R-3c Ti2O3(01-12) on P-1 HfZrO4(001) [baddeleyite (001)] | r²SCAN+rVV10 | shortest distance across: 1.97 Å | interface dipole: -0.83 eV